Calculated properties

With r²SCAN+rVV10, we obtain for Rb$_2$Hg$_2$PdBr$_8$ (C2/m, monoclinic) a calculated E$_g$^dir (with SOC) of 1.59 eV.